Computed values

Calculations on monoclinic Os2CrFeSb6As2 (Cm) with DFT-PBEsol yield a mean Fe–neighbor distance (6 nearest neighbors) of 2.529 Å and a mean Cr–neighbor distance (6 nearest neighbors) of 2.590 Å.